## wurtzite ZnO (space group P63mc), S on O's site next to interstitial Li, charge +1, atom: Li with 3 O at 1.93 to 1.94 Å, 6 Zn at 2.42 to 2.50 Å and 1 S at 2.57 Å, part of the defect
r2SCAN meta-GGA results
ground-state q_Bader(Li): 0.84 e